Calculated properties

Ag2ZnGeSe3Te (space group Cm) was studied in PET-OMat-S (machine-learned potential), where its Voigt–Reuss–Hill shear modulus equals 16.14 GPa, its VRH Young's modulus equals 43.33 GPa, its ν (Hill average) equals 0.343, its isotropic aggregate V_P equals 3.502 km/s, its isotropic aggregate V_S equals 1.714 km/s and its θ_D from elastic constants equals 190.7 K.
Within PET-OMat-S (machine-learned potential), In3Al2Ga2Sb2As5 (space group Cm) is found to have a Voigt–Reuss–Hill shear modulus of 28.03 GPa, a VRH Young's modulus of 70.86 GPa, a ν (Hill average) of 0.264, an empirical-model Hv of 4.232 GPa, an isotropic aggregate V_P of 4.210 km/s and an isotropic aggregate V_S of 2.384 km/s.
Within PET-OMat-S (machine-learned potential), Cu4InSn2Sb (space group Pmm2) is found to have a Voigt–Reuss–Hill shear modulus of 23.94 GPa, a VRH Young's modulus of 64.63 GPa, a ν (Hill average) of 0.350, an isotropic aggregate V_P of 3.581 km/s, an isotropic aggregate V_S of 1.720 km/s and a θ_D from elastic constants of 217.0 K.
Within SevenNet-0 (machine-learned potential), Mo3Pt5 (space group Cmmm) is found to have a Voigt–Reuss–Hill shear modulus of 63.24 GPa, a VRH Young's modulus of 175.6 GPa, a total energy with respect to the P4/mmm structure of 74.44 meV/atom, a ν (Hill average) of 0.389, an isotropic aggregate V_P of 4.530 km/s and an isotropic aggregate V_S of 1.934 km/s.
Within Stillinger-Weber (force field), Zn4TeSSe2 (space group P1) is found to have a Voigt–Reuss–Hill shear modulus of 33.74 GPa, a VRH Young's modulus of 88.62 GPa, an ω_max(Γ) of the simulation cell of 423.0 cm-1, an energy relative to the Pm ordering with 62% unlike pairs of -4.719 meV/atom, a ν (Hill average) of 0.313 and an isotropic aggregate V_P of 4.932 km/s.
Within r²SCAN, CsGeBiI6 (space group P312) is found to have a Voigt–Reuss–Hill shear modulus of 3.55 GPa, a VRH Young's modulus of 9.45 GPa, an elastic modulus C11 of 18.27 GPa, an elastic modulus C12 of 8.84 GPa and an elastic modulus C13 of 7.42 GPa.
Within MACE-MPA-0 (machine-learned potential), InSbSe2 (space group P4/mmm) (remark: doubtful: the cell is unstable against strain in DFT) is found to have a Voigt–Reuss–Hill shear modulus of 13.37 GPa, a VRH Young's modulus of 36.18 GPa, an elastic modulus C11 of 60.28 GPa, an elastic modulus C12 of 50.50 GPa, an elastic modulus C13 of 15.05 GPa and an elastic modulus C33 of 88.36 GPa.
Co5Ni3Cu2 (space group Amm2) was studied in SevenNet-l3i5 (machine-learned potential), where its Voigt–Reuss–Hill shear modulus equals 69.94 GPa, its VRH Young's modulus equals 189.3 GPa, its ν (Hill average) equals 0.353, its isotropic aggregate V_P equals 5.851 km/s, its isotropic aggregate V_S equals 2.787 km/s and its θ_D from elastic constants equals 419.3 K.
Within r²SCAN, Cd2Zn2Se3Te (space group P3m1) is found to have a Voigt–Reuss–Hill shear modulus of 19.04 GPa, a VRH Young's modulus of 50.94 GPa, an elastic modulus C11 of 75.40 GPa, an elastic modulus C12 of 39.23 GPa and an elastic modulus C13 of 35.10 GPa.
Within PET-OMat-S+D3(BJ) (machine-learned potential), Hf2SnS5Se (space group P3m1) is found to have a Voigt–Reuss–Hill shear modulus of 26.71 GPa, a VRH Young's modulus of 65.75 GPa, an elastic modulus C11 of 137.0 GPa, an elastic modulus C12 of 33.76 GPa, an elastic modulus C13 of 11.74 GPa and an elastic modulus C33 of 42.69 GPa.
Within r²SCAN, Rb2MgCaF6 (space group Fm-3m) is found to have a Voigt–Reuss–Hill shear modulus of 38.60 GPa, a VRH Young's modulus of 97.09 GPa, an elastic modulus C11 of 132.7 GPa, an elastic modulus C12 of 33.75 GPa and an elastic modulus C44 of 32.69 GPa.
Within PBEsol, LaBaO2Br (space group I4mm) (on the lattice of LaPbO2Br) is found to have a Voigt–Reuss–Hill shear modulus of 23.91 GPa, a VRH Young's modulus of 62.60 GPa, an elastic modulus C11 of 116.5 GPa, an elastic modulus C12 of 48.87 GPa and an elastic modulus C13 of 32.66 GPa.
SrNa2S2 (space group P-3m1) was studied in PET-OMAD-S (machine-learned potential), where its Voigt–Reuss–Hill shear modulus equals 22.10 GPa, its VRH Young's modulus equals 55.48 GPa, its elastic modulus C11 equals 67.58 GPa, its elastic modulus C12 equals 24.22 GPa, its elastic modulus C13 equals 25.20 GPa and its elastic modulus C33 equals 56.49 GPa.
Within MACE-MPA-0 (machine-learned potential), CrRh (space group Pmma) is found to have a Voigt–Reuss–Hill shear modulus of 110.8 GPa, a VRH Young's modulus of 276.8 GPa, a ν (Hill average) of 0.249, an isotropic aggregate V_P of 5.822 km/s, an isotropic aggregate V_S of 3.365 km/s and a θ_D from elastic constants of 471.2 K.
Ir2NiSi2 (space group P3m1) was studied in PET-OMat-S (machine-learned potential), where its Voigt–Reuss–Hill shear modulus equals 25.88 GPa, its VRH Young's modulus equals 74.09 GPa, its elastic modulus C11 equals 186.6 GPa, its elastic modulus C12 equals 162.7 GPa, its elastic modulus C13 equals 178.9 GPa and its elastic modulus C33 equals 268.4 GPa.
Zr2TaMoGe2 (space group Pmc21) was studied in PET-OMat-S (machine-learned potential), where its Voigt–Reuss–Hill shear modulus equals 94.46 GPa, its VRH Young's modulus equals 236.0 GPa, its ν (Hill average) equals 0.249, its isotropic aggregate V_P equals 5.536 km/s, its isotropic aggregate V_S equals 3.199 km/s and its θ_D from elastic constants equals 402.5 K.
Within PET-OMat-S (machine-learned potential), Zn3HfSe2Br6 (space group P21/c) is found to have a Voigt–Reuss–Hill shear modulus of 11.49 GPa, a VRH Young's modulus of 28.52 GPa, a ν (Hill average) of 0.241, an isotropic aggregate V_P of 2.658 km/s, an isotropic aggregate V_S of 1.553 km/s and a θ_D from elastic constants of 166.2 K.
Al4TeSe5 (space group C2) was studied in MACE-MPA-0 (machine-learned potential), where its Voigt–Reuss–Hill shear modulus equals 30.55 GPa, its VRH Young's modulus equals 79.73 GPa, its ν (Hill average) equals 0.305, its isotropic aggregate V_P equals 4.771 km/s, its isotropic aggregate V_S equals 2.527 km/s and its θ_D from elastic constants equals 300.6 K.
Sn2Ge11Si (space group R3m) was studied in PET-MAD-S 1.6 (machine-learned potential), where its Voigt–Reuss–Hill shear modulus equals 30.64 GPa, its VRH Young's modulus equals 77.93 GPa, its elastic modulus C11 equals 98.80 GPa, its elastic modulus C12 equals 34.74 GPa, its elastic modulus C13 equals 32.85 GPa and its elastic modulus C33 equals 114.8 GPa.
Within PET-OMat-S+D3(BJ) (machine-learned potential), AlBN2 (space group P3m1) is found to have a Voigt–Reuss–Hill shear modulus of 141.7 GPa, a VRH Young's modulus of 357.6 GPa, an elastic modulus C11 of 421.5 GPa, an elastic modulus C12 of 166.1 GPa, an elastic modulus C13 of 115.6 GPa and an elastic modulus C33 of 639.9 GPa.
Na4CdAs2 (space group R-3m) was studied in PET-OMAD-S+D3(BJ) (machine-learned potential), where its Voigt–Reuss–Hill shear modulus equals 11.79 GPa, its VRH Young's modulus equals 30.39 GPa, its elastic modulus C11 equals 45.78 GPa, its elastic modulus C12 equals 11.56 GPa, its elastic modulus C13 equals 11.13 GPa and its elastic modulus C33 equals 57.29 GPa.
Within MACE-MPA-0 (machine-learned potential), Mn3Fe4Co (space group P2/m) is found to have a Voigt–Reuss–Hill shear modulus of 73.90 GPa, a VRH Young's modulus of 183.6 GPa, a ν (Hill average) of 0.242, an isotropic aggregate V_P of 5.167 km/s, an isotropic aggregate V_S of 3.014 km/s and a θ_D from elastic constants of 442.1 K.
9R-BaGeO3 (space group R-3m) was studied in rigid-ion Morse (force field), where its Voigt–Reuss–Hill shear modulus equals 69.32 GPa, its VRH Young's modulus equals 176.9 GPa, its elastic modulus C11 equals 219.6 GPa, its elastic modulus C12 equals 89.47 GPa, its elastic modulus C13 equals 57.25 GPa and its elastic modulus C33 equals 350.6 GPa.
Mg2Fe3In (space group R-3m) was studied in PBEsol, where its Voigt–Reuss–Hill shear modulus equals 48.40 GPa, its VRH Young's modulus equals 124.3 GPa, its elastic modulus C11 equals 156.1 GPa, its elastic modulus C12 equals 73.05 GPa, its elastic modulus C13 equals 59.95 GPa and its elastic modulus C33 equals 167.3 GPa.
Within PET-OMat-S (machine-learned potential), Mn5Fe2Ni3 (space group P4/mmm) is found to have a Voigt–Reuss–Hill shear modulus of 61.41 GPa, a VRH Young's modulus of 157.8 GPa, an elastic modulus C11 of 162.5 GPa, an elastic modulus C12 of 110.7 GPa, an elastic modulus C13 of 95.13 GPa and an elastic modulus C33 of 172.6 GPa.
Within PET-OMat-S (machine-learned potential), Sn5Ge4Si3 (space group P3m1) is found to have a Voigt–Reuss–Hill shear modulus of 28.08 GPa, a VRH Young's modulus of 70.56 GPa, an elastic modulus C11 of 84.73 GPa, an elastic modulus C12 of 28.85 GPa, an elastic modulus C13 of 25.89 GPa and an elastic modulus C33 of 105.2 GPa.
Within PET-OMat-S (machine-learned potential), ZrWV2C4 (space group C2/m) is found to have a Voigt–Reuss–Hill shear modulus of 159.0 GPa, a VRH Young's modulus of 393.3 GPa, a ν (Hill average) of 0.237, an isotropic aggregate V_P of 7.356 km/s, an isotropic aggregate V_S of 4.321 km/s and a θ_D from elastic constants of 654.2 K.
HfNb3CN2 (space group Imm2) was studied in PET-OMAD-S (machine-learned potential), where its Voigt–Reuss–Hill shear modulus equals 130.9 GPa, its VRH Young's modulus equals 332.9 GPa, its ν (Hill average) equals 0.272, its isotropic aggregate V_P equals 6.579 km/s, its isotropic aggregate V_S equals 3.683 km/s and its θ_D from elastic constants equals 529.8 K.
Within SevenNet-0 (machine-learned potential), Na3SeO4F (space group I4/mcm) is found to have a Voigt–Reuss–Hill shear modulus of 14.40 GPa, a VRH Young's modulus of 37.40 GPa, an elastic modulus C11 of 50.34 GPa, an elastic modulus C12 of 16.60 GPa, an elastic modulus C13 of 23.26 GPa and an elastic modulus C33 of 52.14 GPa.
Within LDA, L12 Pd3Sn is found to have a Voigt–Reuss–Hill shear modulus of 69.89 GPa, a VRH Young's modulus of 187.2 GPa, an elastic modulus C11 of 264.2 GPa, an elastic modulus C12 of 159.6 GPa, an elastic modulus C44 of 84.80 GPa and a ν (Hill average) of 0.340.
Within EAM (force field), Fe4Pt2Au3 (space group Imm2) is found to have a Voigt–Reuss–Hill shear modulus of 53.88 GPa, a VRH Young's modulus of 147.6 GPa, a ν (Hill average) of 0.370, an isotropic aggregate V_P of 4.018 km/s, an isotropic aggregate V_S of 1.826 km/s and a θ_D from elastic constants of 255.8 K.
ordered InAs0.25Sb0.75 (space group I-42m) was studied in PET-OMAD-S (machine-learned potential), where its Voigt–Reuss–Hill shear modulus equals 20.81 GPa, its VRH Young's modulus equals 53.87 GPa, its elastic modulus C11 equals 61.22 GPa, its elastic modulus C12 equals 34.49 GPa, its elastic modulus C13 equals 34.72 GPa and its elastic modulus C33 equals 62.67 GPa.